When Nd2O2S(01-11) [P-3m1] on AlGaAs2(100) [P-4m2] [zincblende (110)] is calculated with r2SCAN+rVV10, the W_sep is 0.945 J/m2, the shortest film–substrate distance is 1.77 Å and the interface dipole barrier is -0.815 eV.
When Fm-3m MgO(100) on P4/nmm SnO(001) is calculated with r2SCAN+rVV10, the W_sep is 0.286 J/m2, the shortest film–substrate distance is 3.53 Å and the interface dipole barrier is -0.331 eV.
We ran r2SCAN+rVV10 on LuTaO4(010) [P2/c] on MgTe(10-10) [P63mc] and found that its W_sep is 0.521 J/m2, its shortest film–substrate distance is 2.05 Å and its interface dipole barrier is -0.935 eV.
We ran r2SCAN+rVV10 on F-43m ZnSe(100) on P4/nmm LaSF(001) and found that its W_sep is 0.906 J/m2, its shortest film–substrate distance is 2.58 Å and its interface dipole barrier is 0.301 eV.
When LaAlO3(110) [Pm-3m] on CuAlSe2(110) [I-42d] is calculated with r2SCAN+rVV10, the W_sep is 1.60 J/m2, the shortest film–substrate distance is 1.77 Å and the interface dipole barrier is -1.87 eV.
When Ia-3 La2O3(110) on Fd-3m MgAl2O4(110) is calculated with r2SCAN+rVV10, the W_sep is 1.36 J/m2, the shortest film–substrate distance is 1.79 Å and the interface dipole barrier is -1.74 eV.
We ran r2SCAN+rVV10 on TiO2(101) [I41/amd] on SrCO3(001) [Pnma] and found that its W_sep is 0.787 J/m2, its shortest film–substrate distance is 2.06 Å and its interface dipole barrier is 2.10 eV.
We ran r2SCAN+rVV10 on Fm-3m Pt(100) on Pm-3m ErMg(100) and found that its W_sep is 5.27 J/m2, its shortest film–substrate distance is 2.50 Å and its contact potential difference Φ(film) − Φ(substrate) is 2.74 eV.
When Pd(111) on LaAlO3(10−14) (rhombohedral perovskite structure) is calculated with r2SCAN+rVV10 (remark: this method failed a lab check: a work of adhesion's change between two substrates), the W_sep is 1.36 J/m2, the min(W_sep, 2γ_metal) is 1.36 J/m2 and the equilibrium contact angle is 106 degrees.
We ran r2SCAN+rVV10 on Cs2O(0001) [R-3m] on GaSe(0001) [P-6m2] and found that its W_sep is 0.295 J/m2, its shortest film–substrate distance is 3.63 Å and its interface dipole barrier is -2.32 eV.
When YPt3(110) [Pm-3m] on Ga2AsP(100) [P-4m2] [zincblende (110)] is calculated with r2SCAN+rVV10 (remark: this method failed a lab check: work of separation), the W_sep is 3.04 J/m2.
When TaSi2(0001) [P6422] on LaCu2(0001) [P6/mmm], coincidence cell 3 is calculated with r2SCAN+rVV10, the W_sep is 3.45 J/m2, the shortest film–substrate distance is 2.22 Å and the contact potential difference Φ(film) − Φ(substrate) is 0.0381 eV.